An ordered monolayer of C6H6O (R-OH → RO* + ½ H2, R = phenyl) on pristine (111) facet of Cu (surface density 3.64 molecules per nm², 1 in each cell) was studied in optB88-vdW on rev-vdW-DF2 geometries (remark: not checked against measurements; noisy by about 0.05 eV), where its Φ_bare equals 5.08 eV.

Within optB88-vdW on rev-vdW-DF2 geometries, an ordered monolayer of the thiol C11H24S (R-SH → RS* + ½ H2, R = undecyl) on pristine (110) facet of Mo (surface density 3.58 molecules per nm², 1 in each cell) (remark: not checked against measurements; noisy by about 0.05 eV) is found to have a Φ_bare of 4.85 eV.